Calculated properties

InIrSr2O6 in C2/m, no. 12, +0.75% biaxial strain in the (001) plane | r²SCAN | net spin moment 0.20 μB/atom